Calculated properties

formula  functional  remark  electron barrier [eV]  hole barrier [eV]
YSb (100) (Fm-3m) on InAs (100) (F-43m)  r²SCAN+rVV10 with HSE06 band edges  this method failed a lab check: a barrier's change between two metals on one substrate  -0.02  0.31
ZnTe (110) covered by Pd  r²SCAN with HSE06 band edges  this method failed a lab check: a barrier's change between two contacts on one III–V crystal; this method failed a lab check: a barrier's change between two nitrides or other such compounds on Si or Ge  1.28  0.68
SiGe (100) covered by MoN  r²SCAN with HSE06 band edges  this method failed its lab check  0.78  0.26
Cu3Al (001) (Pmmn) on CaMoO4 (101) (I4_1/a)  r²SCAN+rVV10 with HSE06 band edges  this method failed a lab check: a barrier's change between two metals on one substrate  0.64  4.18
YGe (010) (Cmcm) on BaCu2S2 (100) (Pnma)  r²SCAN+rVV10 with HSE06 band edges  this method failed a lab check: a barrier's change between two metals on one substrate  0.23  1.81
Pm-3m ScAl3(100) on Pnnm CaCl2(010)  r²SCAN+rVV10 with HSE06 band edges  this method failed a lab check: a barrier's change between two metals on one substrate  1.42  5.62
interface between a-Ca0.9Zn0.1O and Si  r²SCAN with hybrid band edges  a learned potential made the glass; this method failed its lab check  0.999  2.68
α-Ga2O3 (0001) covered by ScAu  r²SCAN with HSE06 band edges  this method failed its lab check  0.16  4.46